DFT results

formula & space group & case & functional & remark & A$_{iso}$(¹⁷⁷Hf) [MHz] & dipolar ¹⁷⁷Hf hyperfine coupling constant T (A∥ = a$_{iso}$ + 2T) [MHz] \\
\hline
monoclinic hafnium oxide & #14 & Ti incorporated on the Hf sublattice adjacent to Si incorporated on the Hf sublattice, charge -1, spin 1/2, about C1 symmetry, nucleus: Hf with 7 O at 2.05 to 2.25 Å, 3.33 Å from the atom with the most spin & DD-PBE0 on HSE06 geometries & hardly checked against measurements for such a metal; the isotropic part lacks core polarization & 10.9 & -0.28 \\